Relaxed structures from a DFT study of interstitial O near the interface of SiO2 on Si(111)

They can include metastable forms and reference structures, such as a clean host or a free molecule. Learned potentials proposed many of the starting structures, and made any amorphous part.

A periodic cell (H6O86Si182, charge -2), relaxed in r2SCAN:
274
Lattice="11.5491 0 0 0 13.3358 0 -0.2515 0.7446 30.4363" pbc="T T T"
Si 7.61 0.194 0.636
Si 9.538 3.623 0.556
Si 11.433 0.284 0.696
Si 1.949 3.45 0.74
Si 0.03 6.901 0.72
Si 3.748 6.935 0.729
Si 1.85 10.278 0.711
Si 5.606 10.33 0.693
Si 9.585 10.257 0.666
Si 3.776 0.387 0.78
Si 5.665 3.595 0.805
Si 7.612 6.852 0.837
Si 7.641 2.453 1.377
Si 11.451 2.508 1.446
Si 7.589 9.164 1.351
Si 1.844 12.521 1.437
Si 1.892 5.718 1.483
Si 9.611 5.809 1.468
Si 11.491 9.136 1.482
Si 3.748 9.154 1.519
Si 5.671 12.521 1.503
Si 9.537 12.467 1.476
Si 5.649 5.817 1.565
Si 3.814 2.498 1.753
Si 7.642 2.462 3.769
Si 11.466 2.493 3.829
Si 1.87 5.772 3.848
Si 9.588 5.802 3.824
Si 11.476 9.141 3.836
Si 7.615 9.152 3.759
Si 1.845 12.499 3.816
Si 9.543 12.476 3.833
Si 5.676 5.819 3.895
Si 3.771 9.151 3.865
Si 5.69 12.495 3.859
Si 3.791 2.486 4.046
Si 9.547 1.363 4.619
Si 7.638 4.693 4.554
Si 1.847 8.014 4.617
Si 9.538 8.037 4.598
Si 5.704 8.053 4.634
Si 3.758 11.382 4.639
Si 7.617 11.356 4.611
Si 11.474 11.37 4.615
Si 1.821 1.363 4.67
Si 5.743 1.361 4.68
Si 3.773 4.721 4.734
Si 11.486 4.698 4.656
Si 7.638 4.698 6.892
Si 1.832 1.364 7.031
Si 5.724 1.36 7.027
Si 9.555 1.367 6.986
Si 11.484 4.691 7.008
Si 1.855 8.02 6.976
Si 5.717 8.049 6.994
Si 9.541 8.037 6.973
Si 3.77 11.379 7.004
Si 7.629 11.355 6.979
Si 11.472 11.372 6.979
Si 3.778 4.701 7.063
Si 9.543 3.594 7.741
Si 7.64 0.233 7.788
Si 11.456 0.244 7.806
Si 3.777 0.262 7.803
Si 1.846 3.59 7.818
Si 5.729 3.594 7.75
Si 3.784 6.935 7.79
Si 7.626 6.91 7.752
Si 11.474 6.926 7.771
Si 1.838 10.248 7.758
Si 5.697 10.264 7.788
Si 9.556 10.254 7.781
O 7.636 4.701 9.793
Si 6.028 3.764 10.075
Si 9.268 3.76 10.073
Si 7.631 6.577 10.102
Si 0.012 6.973 10.136
Si 3.719 6.964 10.144
Si 1.837 10.295 10.117
Si 7.628 13.467 10.145
Si 3.789 0.317 10.173
Si 11.444 0.294 10.169
Si 1.857 3.537 10.17
Si 5.728 10.222 10.15
Si 9.532 10.221 10.154
Si 3.936 2.603 10.798
Si 11.331 2.569 10.797
Si 7.634 8.996 10.839
Si 1.864 5.777 10.912
Si -0.064 9.168 10.943
Si 3.748 9.178 10.879
Si 5.673 12.434 10.928
Si 1.841 12.506 10.874
Si 7.647 2.295 10.955
Si 5.565 5.879 10.994
Si 9.699 5.901 10.968
Si 9.557 12.431 10.955
Si -0.091 2.488 13.158
Si 3.828 2.544 13.166
Si 3.765 9.154 13.223
Si 7.645 9.155 13.216
Si 1.835 12.462 13.224
Si 7.664 2.425 13.274
Si 1.882 5.806 13.28
Si 5.668 5.811 13.321
Si 9.614 5.845 13.284
Si -0.092 9.133 13.325
Si 5.71 12.478 13.299
Si 9.505 12.478 13.334
Si 1.885 1.398 13.814
Si 7.668 4.691 13.91
Si 5.697 1.397 14.027
Si -0.042 4.679 14.039
Si 5.707 8.062 13.965
Si 3.764 11.361 14.026
Si 9.595 1.38 14.121
Si 1.87 8.028 14.053
Si 9.505 8.03 14.142
Si -0.111 11.374 14.064
Si 3.765 4.704 14.194
Si 7.591 11.33 14.173
Si 1.924 1.357 16.107
Si 7.696 4.659 16.234
Si 5.694 8.056 16.281
Si 5.705 1.403 16.367
Si -0.009 4.701 16.385
Si 1.887 8.034 16.411
Si 3.738 11.345 16.377
Si 11.381 11.364 16.425
Si 9.612 1.4 16.515
Si 9.475 7.96 16.535
Si 3.774 4.725 16.64
Si 7.549 11.329 16.608
Si 3.783 13.587 17.036
Si 1.768 10.272 17.103
Si 0.075 13.622 17.071
Si 1.823 3.449 17.169
Si 5.807 3.634 17.155
Si 9.616 3.674 17.237
Si 7.451 6.791 17.157
Si -0.042 6.927 17.167
Si 7.607 13.642 17.168
Si 3.855 7.046 17.314
Si 5.555 10.162 17.296
Si 9.495 10.172 17.318
H 3.72 13.615 18.516
O 6.924 6.463 18.722
O 1.653 10.306 18.745
O 0.552 13.778 18.663
O 7.423 0.531 18.804
O 1.544 2.988 18.756
O 6.161 3.858 18.771
O 9.726 3.902 18.889
O 4.133 7.439 18.93
O 5.235 9.862 18.922
O 9.57 9.97 18.979
Si 0.157 6.825 19.49
Si 1.203 1.624 19.554
Si 6.571 5.162 19.646
H 1.192 5.841 19.888
Si 4.529 8.725 19.865
O 10.242 6.283 20.048
O 0.591 8.282 20.132
O 7.959 11.672 20.112
Si 9.521 4.826 20.21
Si 1.609 9.555 20.16
Si 8.028 13.28 20.158
O 2.535 1.078 20.295
Si 8.901 10.388 20.383
O 9.547 13.777 20.355
O 7.929 4.9 20.489
O 3.133 9.182 20.553
O 0.133 1.914 20.731
O 5.311 5.365 20.665
O 7.99 9.238 21.061
O 5.526 8.482 21.151
O 1.107 10.639 21.245
Si 10.644 0.898 21.438
O 7.211 13.807 21.417
O 10.156 4.173 21.532
O 10.034 10.744 21.463
O 4.773 1.41 21.557
Si 3.173 1.467 21.711
Si 6.707 9.162 22.046
Si -0.123 11.3 22.031
O -0.135 12.913 21.956
O 2.716 2.963 22.151
Si 5.189 5.513 22.267
Si 6.04 0.891 22.398
O 1.378 6.802 22.589
O 6.304 10.636 22.591
O 10.015 1.784 22.652
O 6.633 6.102 22.672
O 3.936 6.442 22.746
Si 10.434 3.348 22.874
H 0.6 7.231 22.948
O 2.669 13.778 22.872
O 5.114 4.111 23.075
O 0.423 3.425 23.281
O 5.578 12.995 23.31
O 6.617 2.02 23.384
Si 1.991 3.39 23.541
O 7.09 8.417 23.459
Si 2.554 6.343 23.606
O -0.004 10.86 23.571
Si 6.044 11.573 23.877
Si 7.014 6.899 24.008
Si 5.99 3.282 24.145
O 9.68 4.017 24.124
O 2.455 4.812 24.087
Si 2.281 0.711 24.428
O 8.417 6.339 24.625
O 2.357 2.301 24.679
O 0.759 13.607 24.688
O 7.211 4.077 24.81
O 4.827 11.052 24.798
O 7.345 11.748 24.841
O 2.305 10.884 24.942
H 9.871 13.069 24.865
O 2.388 7.165 25.002
Si 0.723 10.591 24.972
Si 8.637 4.774 25.063
O 5.784 6.615 25.05
O 0.584 9.027 25.294
O 5.022 2.843 25.361
O 3.316 13.249 25.379
Si 3.554 11.66 25.588
Si 11.111 13.063 25.637
Si 1.481 7.945 26.088
O 0.029 11.557 26.068
Si 7.549 11.985 26.436
O 9.088 4.669 26.611
Si 5.728 6.261 26.637
O 7.526 13.556 26.808
Si 5.079 3.242 26.929
O 0.356 7.131 26.948
O 8.951 11.307 26.884
O 10.928 13.98 26.941
O 5.788 4.698 27.031
O 7.046 7.014 27.147
O 2.485 8.609 27.173
O 6.371 11.268 27.247
O 3.768 11.428 27.176
O 4.359 6.795 27.273
O 3.617 3.306 27.582
O 5.906 2.113 27.721
O 8.469 2.429 27.792
O 10.926 3.16 27.788
O 10.636 9.375 27.773
Si 7.304 1.348 27.949
O 1.553 1.763 27.91
Si 9.414 3.722 27.889
Si -0.046 1.665 28.042
Si 3.767 8.09 28.019
O 4.918 9.218 28.008
Si 5.033 10.828 28
O 9.477 7.053 28.076
Si 10.917 7.788 28.066
Si 9.315 10.274 28.076
O 8.072 9.237 28.211
Si 7.976 7.625 28.283
Si 2.677 2.622 28.696
O 9.219 4.447 29.323
O 9.468 11.101 29.448
O 7.327 14.042 29.425
O 11.068 1.087 29.481
O 0.029 7.619 29.517
O 3.364 7.705 29.517
O 5.083 11.346 29.513
O 3.508 1.563 29.606
O 1.971 3.801 29.573
O 7.277 7.228 29.662
H 1.618 10.981 29.653
H 5.242 4.352 29.759

A periodic cell (H6O86Si182, charge -2), relaxed in r2SCAN:
274
Lattice="11.5491 0 0 0 13.3358 0 -0.2515 0.7446 30.4363" pbc="T T T"
Si 7.609 0.193 0.633
Si 9.536 3.624 0.557
Si 11.433 0.284 0.692
Si 1.949 3.45 0.735
Si 0.027 6.898 0.722
Si 3.749 6.936 0.725
Si 1.85 10.282 0.696
Si 5.608 10.331 0.692
Si 9.585 10.256 0.658
Si 3.775 0.386 0.776
Si 5.666 3.596 0.8
Si 7.611 6.851 0.836
Si 7.591 9.164 1.347
Si 7.639 2.452 1.375
Si 11.452 2.509 1.44
Si 1.843 12.521 1.434
Si 1.895 5.719 1.476
Si 9.606 5.807 1.477
Si 11.495 9.137 1.471
Si 3.743 9.157 1.508
Si 5.67 12.522 1.502
Si 9.538 12.463 1.466
Si 5.649 5.817 1.563
Si 3.813 2.498 1.747
Si 7.641 2.466 3.766
Si 11.467 2.494 3.821
Si 1.874 5.774 3.839
Si 9.571 5.795 3.834
Si 11.482 9.14 3.824
Si 7.617 9.154 3.753
Si 1.844 12.498 3.813
Si 9.545 12.468 3.82
Si 5.68 5.815 3.893
Si 3.765 9.154 3.853
Si 5.689 12.496 3.859
Si 3.791 2.486 4.039
Si 9.548 1.354 4.595
Si 7.623 4.683 4.591
Si 11.489 4.704 4.638
Si 1.849 8.012 4.615
Si 9.544 8.039 4.583
Si 5.698 8.057 4.612
Si 3.757 11.382 4.636
Si 7.617 11.358 4.607
Si 11.475 11.367 4.612
Si 1.822 1.364 4.663
Si 5.743 1.364 4.674
Si 3.775 4.72 4.729
Si 9.57 1.341 6.953
Si 1.831 1.366 7.025
Si 5.728 1.369 7.022
Si -0.05 4.695 6.984
Si 7.661 4.709 6.957
Si 1.855 8.011 6.979
Si 5.704 8.075 6.965
Si 9.551 8.055 6.952
Si 3.768 11.381 7.001
Si 7.63 11.361 6.976
Si 11.478 11.367 6.978
Si 3.791 4.7 7.06
Si 9.585 3.557 7.692
Si 7.62 6.962 7.704
Si 7.645 0.242 7.779
Si 11.464 0.235 7.802
Si 3.777 0.267 7.791
Si 1.851 3.594 7.807
Si 5.739 3.598 7.779
Si 3.796 6.935 7.785
Si 11.467 6.923 7.774
Si 1.841 10.239 7.757
Si 5.697 10.277 7.786
Si 9.556 10.26 7.781
O 7.939 4.876 9.466
Si 9.269 3.843 10.011
Si 7.725 6.536 10.038
Si 5.697 3.573 10.138
Si 3.799 6.926 10.142
Si 0.027 6.98 10.145
Si 1.845 10.265 10.117
Si 7.627 13.546 10.139
Si 3.77 0.266 10.163
Si 11.439 0.283 10.168
Si 1.77 3.563 10.16
Si 5.742 10.231 10.15
Si 9.51 10.219 10.156
Si 11.27 2.557 10.813
Si 7.622 8.967 10.849
Si 7.616 2.416 10.907
Si 3.751 2.515 10.879
Si 1.896 5.798 10.911
Si 5.674 5.796 10.944
Si -0.073 9.175 10.944
Si 3.773 9.155 10.874
Si 9.533 12.445 10.948
Si 1.826 12.475 10.875
Si 5.694 12.453 10.923
Si 9.749 5.915 11.056
Si 7.66 2.45 13.245
Si -0.099 2.49 13.171
Si 3.803 2.533 13.232
Si 3.773 9.15 13.219
Si 7.647 9.157 13.222
Si 1.834 12.453 13.226
Si 1.891 5.809 13.282
Si 5.692 5.797 13.291
Si -0.091 9.136 13.329
Si 5.713 12.483 13.296
Si 9.502 12.481 13.328
Si 9.642 5.86 13.352
Si 1.861 1.382 13.841
Si 7.685 4.698 13.931
Si 5.707 1.402 14.025
Si 5.712 8.048 13.954
Si 3.769 11.358 14.022
Si 9.579 1.385 14.111
Si -0.02 4.675 14.066
Si 1.874 8.033 14.053
Si -0.115 11.376 14.066
Si 3.78 4.718 14.195
Si 9.508 8.049 14.171
Si 7.592 11.332 14.176
Si 1.919 1.35 16.129
Si 7.703 4.659 16.25
Si 5.696 8.045 16.273
Si 5.707 1.406 16.367
Si 0.004 4.697 16.408
Si 1.888 8.035 16.411
Si 3.741 11.342 16.373
Si 11.38 11.365 16.427
Si 9.605 1.402 16.508
Si 3.781 4.726 16.643
Si 9.477 7.968 16.558
Si 7.55 11.33 16.611
Si 3.788 13.583 17.038
Si 1.769 10.273 17.102
Si 0.066 13.621 17.079
Si 1.832 3.446 17.184
Si 5.812 3.634 17.162
Si 9.621 3.672 17.246
Si 7.453 6.793 17.167
Si -0.037 6.928 17.174
Si 7.606 13.642 17.17
Si 3.856 7.046 17.315
Si 5.558 10.156 17.288
Si 9.498 10.178 17.331
H 3.736 13.608 18.519
O 6.917 6.467 18.728
O 1.651 10.309 18.744
O 0.533 13.782 18.673
O 7.424 0.535 18.805
O 1.561 2.982 18.771
O 6.16 3.857 18.779
O 9.73 3.895 18.899
O 4.129 7.439 18.931
O 5.237 9.856 18.913
O 9.578 9.989 18.992
Si 0.162 6.826 19.497
Si 1.2 1.62 19.564
Si 6.57 5.164 19.651
H 1.196 5.842 19.897
Si 4.529 8.726 19.863
O 10.246 6.282 20.05
O 0.594 8.284 20.136
O 7.954 11.677 20.122
Si 9.523 4.826 20.216
Si 1.608 9.559 20.16
Si 8.028 13.285 20.161
O 2.528 1.058 20.303
Si 8.899 10.397 20.394
O 9.547 13.778 20.359
O 7.93 4.903 20.49
O 3.135 9.19 20.551
O 0.132 1.919 20.741
O 5.308 5.366 20.667
O 5.525 8.483 21.149
O 7.989 9.241 21.063
O 1.102 10.643 21.243
Si 10.642 0.901 21.444
O 7.211 13.819 21.418
O 10.154 4.176 21.541
O 10.028 10.752 21.479
O 4.769 1.41 21.556
Si 3.17 1.459 21.715
Si 6.705 9.163 22.046
Si -0.123 11.305 22.036
O -0.134 12.918 21.961
O 2.709 2.956 22.149
Si 5.186 5.516 22.269
Si 6.037 0.894 22.398
O 1.376 6.807 22.592
O 6.3 10.637 22.591
O 10.009 1.785 22.657
O 6.632 6.103 22.672
O 3.934 6.446 22.746
Si 10.431 3.348 22.881
O 2.672 13.772 22.879
H 0.598 7.234 22.956
O 5.109 4.113 23.076
O 0.42 3.422 23.287
O 5.578 12.997 23.308
O 6.613 2.024 23.384
Si 1.989 3.388 23.541
O 7.087 8.418 23.459
Si 2.552 6.344 23.606
O 0.002 10.863 23.574
Si 6.043 11.575 23.876
Si 7.012 6.899 24.008
Si 5.986 3.285 24.146
O 9.679 4.017 24.131
O 2.454 4.812 24.081
Si 2.283 0.712 24.435
O 8.416 6.341 24.626
O 2.359 2.303 24.681
O 0.761 13.609 24.693
O 7.207 4.08 24.809
O 4.828 11.055 24.799
O 7.346 11.75 24.837
O 2.308 10.885 24.947
H 9.874 13.064 24.862
O 5.781 6.614 25.049
O 2.388 7.163 25.003
Si 0.726 10.592 24.976
Si 8.633 4.776 25.066
O 0.585 9.027 25.292
O 5.019 2.844 25.36
O 3.317 13.251 25.387
Si 3.556 11.661 25.592
Si 11.111 13.062 25.638
Si 1.481 7.945 26.089
O 0.032 11.558 26.072
Si 7.551 11.985 26.432
O 9.081 4.67 26.614
Si 5.726 6.26 26.636
O 7.53 13.556 26.806
Si 5.078 3.241 26.928
O 0.358 7.13 26.949
O 8.953 11.305 26.876
O 10.921 13.981 26.939
O 5.787 4.697 27.031
O 7.043 7.013 27.145
O 2.486 8.612 27.17
O 6.374 11.268 27.244
O 3.771 11.428 27.179
O 4.356 6.796 27.27
O 3.616 3.305 27.58
O 5.905 2.111 27.718
O 8.467 2.429 27.797
O 10.923 3.162 27.786
O 10.638 9.372 27.77
Si 7.303 1.346 27.948
O 1.55 1.764 27.903
Si 9.411 3.724 27.891
Si -0.049 1.666 28.038
Si 3.768 8.092 28.016
O 4.921 9.218 28.006
Si 5.038 10.827 28
O 9.475 7.051 28.068
Si 10.916 7.785 28.064
Si 9.316 10.272 28.07
O 8.072 9.236 28.206
Si 7.975 7.624 28.279
Si 2.674 2.62 28.692
O 9.218 4.45 29.324
O 9.469 11.101 29.44
O 7.323 14.037 29.423
O 11.069 1.087 29.478
O 0.021 7.611 29.518
O 3.364 7.706 29.512
O 5.09 11.347 29.511
O 3.503 1.56 29.602
O 1.968 3.8 29.568
H 1.617 10.993 29.638
O 7.279 7.228 29.66
H 5.242 4.353 29.754

A periodic cell (H6O86Si182, charge -2), relaxed in r2SCAN:
274
Lattice="11.5491 0 0 0 13.3358 0 -0.2515 0.7446 30.4363" pbc="T T T"
Si 7.582 0.17 0.612
Si 9.517 3.613 0.551
Si 11.408 0.274 0.688
Si 1.928 3.438 0.724
Si 0.002 6.891 0.728
Si 3.717 6.921 0.712
Si 9.555 10.245 0.663
Si 1.779 10.268 0.702
Si 5.575 10.32 0.685
Si 3.749 0.371 0.768
Si 5.638 3.576 0.78
Si 7.59 6.841 0.832
Si 7.615 2.428 1.337
Si 7.561 9.155 1.342
Si 11.431 2.498 1.435
Si 1.813 12.51 1.433
Si 1.867 5.704 1.477
Si 5.623 5.799 1.539
Si 9.584 5.798 1.475
Si 11.437 9.117 1.515
Si 3.691 9.152 1.468
Si 5.644 12.508 1.494
Si 9.512 12.457 1.467
Si 3.789 2.484 1.739
Si 7.618 2.415 3.719
Si 7.585 9.144 3.745
Si 11.449 2.484 3.817
Si 1.847 5.762 3.844
Si 9.561 5.79 3.831
Si 3.697 9.155 3.806
Si 1.815 12.486 3.813
Si 5.663 12.476 3.848
Si 9.524 12.463 3.826
Si 5.651 5.803 3.868
Si 11.405 9.112 3.875
Si 3.768 2.474 4.032
Si 7.613 4.637 4.488
Si 5.636 8.065 4.526
Si 9.532 1.353 4.602
Si 1.8 8.004 4.607
Si 7.596 11.349 4.603
Si 3.729 11.37 4.629
Si 11.447 11.354 4.623
Si 5.718 1.341 4.657
Si 1.801 1.353 4.664
Si 3.756 4.708 4.724
Si 11.465 4.686 4.651
Si 9.458 8.004 4.673
Si 7.628 4.606 6.812
Si 5.609 8.09 6.849
Si 5.714 1.34 7.002
Si 1.824 1.36 7.027
Si 9.544 1.361 6.972
Si 11.482 4.7 7.003
Si 1.803 8.017 6.963
Si 3.749 11.369 6.999
Si 7.622 11.354 6.972
Si 11.449 11.353 6.987
Si 3.791 4.72 7.054
Si 9.429 7.976 7.09
Si 7.387 6.79 7.598
Si 5.732 3.559 7.747
Si 9.544 3.592 7.736
Si 7.636 0.234 7.778
Si 11.447 0.239 7.801
Si 3.769 0.255 7.793
Si 1.857 3.597 7.799
Si 11.435 6.925 7.786
Si 3.741 6.965 7.768
Si 1.823 10.237 7.762
Si 9.53 10.235 7.794
Si 5.691 10.263 7.759
O 6.785 6.406 9.056
Si 7.66 0.259 10.135
Si 5.787 3.649 10.103
Si 9.578 3.629 10.095
Si 0.025 6.934 10.145
Si 3.883 6.952 10.125
Si 1.862 10.255 10.123
Si 5.736 10.279 10.126
Si -0.065 0.287 10.168
Si 3.812 0.301 10.169
Si 1.897 3.627 10.15
Si 9.601 10.31 10.159
Si 5.982 5.957 10.537
Si -0.051 2.526 10.895
Si 7.678 2.487 10.892
Si 3.856 2.566 10.902
Si 1.968 5.845 10.939
Si 9.701 5.815 10.939
Si 3.805 9.168 10.889
Si 1.87 12.481 10.889
Si 5.735 12.491 10.938
Si -0.052 9.151 10.963
Si 7.686 9.286 10.991
Si 9.568 12.515 10.981
Si 7.81 7.029 11.472
Si 5.656 5.771 13.109
Si -0.04 2.516 13.25
Si 7.696 2.499 13.248
Si 3.821 9.155 13.235
Si 1.861 12.457 13.241
Si 3.841 2.58 13.256
Si 1.924 5.814 13.312
Si 9.634 5.825 13.277
Si -0.065 9.143 13.348
Si 7.662 9.227 13.338
Si 5.74 12.507 13.316
Si 9.528 12.517 13.363
Si 1.923 1.384 13.85
Si 7.643 4.749 13.896
Si 5.743 7.989 13.916
Si 5.745 1.427 14.011
Si 3.802 11.365 14.026
Si 9.607 1.418 14.12
Si 0 4.713 14.093
Si 1.909 8.045 14.052
Si 9.535 8.027 14.128
Si -0.091 11.385 14.07
Si 3.823 4.751 14.226
Si 7.62 11.414 14.262
Si 1.955 1.372 16.142
Si 7.723 4.681 16.218
Si 5.718 8.05 16.244
Si 5.746 1.435 16.358
Si 0.04 4.717 16.426
Si 1.92 8.049 16.41
Si 3.773 11.361 16.378
Si 11.405 11.377 16.429
Si 9.632 1.431 16.515
Si 9.507 7.968 16.531
Si 3.798 4.736 16.664
Si 7.576 11.377 16.668
Si 3.83 13.604 17.033
Si 7.478 6.809 17.146
Si 1.798 10.288 17.1
Si 0.091 13.637 17.072
Si 1.861 3.466 17.208
Si 5.841 3.662 17.156
Si 9.641 3.705 17.242
Si -0.008 6.95 17.178
Si 7.632 13.678 17.199
Si 3.885 7.054 17.311
Si 5.589 10.162 17.28
Si 9.52 10.18 17.317
H 3.793 13.639 18.515
O 6.949 6.487 18.714
O 1.674 10.322 18.742
O 0.541 13.79 18.673
O 7.448 0.599 18.834
O 1.579 2.982 18.789
O 6.211 3.873 18.773
O 9.743 3.917 18.899
O 4.15 7.452 18.928
O 5.265 9.863 18.906
O 9.605 9.962 18.978
Si 0.196 6.841 19.498
Si 1.213 1.618 19.571
Si 6.603 5.187 19.639
H 1.233 5.858 19.891
Si 4.553 8.737 19.856
O 10.285 6.294 20.063
O 0.626 8.297 20.147
O 7.991 11.686 20.067
Si 9.547 4.845 20.217
Si 1.636 9.575 20.16
Si 8.045 13.293 20.167
O 2.537 1.042 20.308
Si 8.924 10.401 20.368
O 9.558 13.793 20.39
O 7.956 4.94 20.495
O 3.164 9.209 20.55
O 5.333 5.385 20.651
O 0.152 1.92 20.754
O 5.548 8.488 21.143
O 8.007 9.264 21.061
O 1.129 10.661 21.243
O 7.215 13.756 21.444
Si 10.662 0.909 21.465
O 10.166 4.18 21.542
O 10.05 10.768 21.452
O 4.779 1.385 21.559
Si 3.18 1.441 21.719
Si 6.721 9.175 22.039
Si -0.107 11.309 22.029
O -0.117 12.923 21.979
O 2.726 2.938 22.159
Si 5.202 5.524 22.252
Si 6.045 0.876 22.408
O 1.382 6.758 22.587
O 6.301 10.646 22.584
O 10.041 1.797 22.682
O 6.643 6.113 22.67
O 3.945 6.446 22.739
Si 10.453 3.365 22.886
H 0.592 7.168 22.942
O 2.678 13.757 22.885
O 5.129 4.114 23.049
O 0.441 3.458 23.292
O 5.577 13.002 23.346
O 6.628 2.023 23.371
Si 2.009 3.383 23.547
O 7.101 8.43 23.455
Si 2.568 6.327 23.603
O 0 10.848 23.564
Si 6.041 11.566 23.88
Si 7.019 6.911 24.004
Si 5.995 3.286 24.125
O 9.695 4.034 24.136
O 2.502 4.796 24.094
Si 2.282 0.698 24.437
O 8.417 6.348 24.632
O 2.355 2.289 24.688
O 0.758 13.599 24.695
O 7.213 4.081 24.797
O 4.825 11.038 24.798
O 7.347 11.724 24.841
O 2.302 10.869 24.941
H 9.869 13.051 24.854
O 5.785 6.625 25.043
O 2.384 7.154 24.996
Si 0.72 10.579 24.968
Si 8.634 4.781 25.062
O 5.02 2.845 25.336
O 0.576 9.014 25.291
O 3.31 13.235 25.394
Si 3.55 11.644 25.587
Si 11.105 13.049 25.631
Si 1.48 7.936 26.082
O 0.025 11.544 26.065
Si 7.546 11.973 26.432
O 9.067 4.662 26.616
Si 5.724 6.256 26.625
O 7.519 13.547 26.791
Si 5.068 3.234 26.906
O 8.949 11.303 26.887
O 10.908 13.965 26.935
O 5.775 4.691 27.017
O 0.363 7.125 26.957
O 7.041 7.001 27.146
O 2.487 8.609 27.159
O 6.369 11.256 27.246
O 3.763 11.406 27.175
O 4.355 6.79 27.262
O 3.606 3.29 27.565
O 5.894 2.103 27.699
O 8.454 2.419 27.811
O 10.909 3.149 27.782
O 10.634 9.368 27.769
Si 7.287 1.334 27.936
O 1.536 1.754 27.897
Si 9.398 3.714 27.888
Si -0.064 1.653 28.032
Si 3.761 8.08 28.011
O 4.914 9.206 28.028
Si 5.031 10.816 27.998
O 9.477 7.045 28.067
Si 10.915 7.783 28.065
Si 9.312 10.265 28.074
O 8.069 9.226 28.207
Si 7.975 7.614 28.276
Si 2.663 2.611 28.679
O 9.213 4.448 29.32
O 9.465 11.086 29.449
O 7.296 14.008 29.404
O 11.054 1.077 29.474
O 0.009 7.622 29.527
O 3.339 7.675 29.5
O 5.078 11.35 29.505
O 3.486 1.55 29.596
O 1.958 3.792 29.558
H 1.481 10.979 29.645
H 5.207 4.329 29.735
O 7.28 7.215 29.657
